When TaCl5 adsorbed on H-precovered (17.2 nm⁻²) Al-terminated Al3Ta(110) (supercell area of 1.4 nm²) is calculated with r2SCAN+rVV10//rev-vdW-DF2 (remark: the same calculation in rev-vdW-DF2 missed its lab check on clean surfaces; the surface itself rearranges; it may split as it lands; the search may have missed a lower arrangement of the layer; may include a further rebuilding of the surface), the adsorption energy (negative if bound) is -1.81 eV.
When the nickel–vacancy pair moving on the titanium sublattice in alpha-Ti (path: the lowest for long-range travel within one plane) is calculated with RPBE (remark: a rival form or path lies close; the same calculation in PBEsol missed its lab check), the migration volume (positive if pressure raises the barrier) is 3.1 Å³, the slope of the migration barrier with tensile biaxial strain in the (001) plane is -40 meV/%, the slope of the migration barrier with tensile strain under uniaxial stress along [100] (minimum over orientations) is -26 meV/% and the slope of the migration barrier with tensile strain under uniaxial stress along [100] (maximum over orientations) is 16 meV/%.
We ran HSE06-D3(BJ)//r2SCAN+rVV10 on the reaction Hf* + 4 F* + 3 CH3OH(g) → Hf vacancy + HfF(OCH3)3(g) + 3 HF(g) at a top Hf atom (originally bonded to 6 F) on HfF4 in the amorphous phase (1.39 nm² supercell) (remark: r2SCAN+rVV10 missed its lab check on which materials etch; one site of one small amorphous model) and found that its overall reaction energy per atom removed is 3.90 eV.
We ran PBEsol on HSE06 geometries on a magnesium-for-indium substitution neighboring a tin-for-indium substitution in c-In2O3 (charge +1, spin 1/2, on the In site with 6 O at a mean 2.18 Å and the In site with 6 O at a mean 2.19 Å, about C1 symmetry, nucleus: O with 1 Mg at 2.09 Å and 2 In at 2.29 Å, with the most spin) and found that its isotropic ¹⁷O hyperfine coupling a is -25.9 MHz, its axial ¹⁷O hyperfine coupling b (A∥ = a + 2b) is -79.1 MHz, its quadrupole coupling eQVzz/h of ¹⁷O is -8.29 MHz and its net spin on the atom (in its Voronoi cell) is 0.540 electrons.